Simulation summary

When gaseous Al(vinyl)2 (name: divinylaluminium) is calculated with ωB97M-V//ωB97X-D3(BJ), the energy of the relaxed cation relative to the cation at the neutral geometry is -0.95 eV and the energy of the optimised anion relative to the vertically formed anion is -0.37 eV.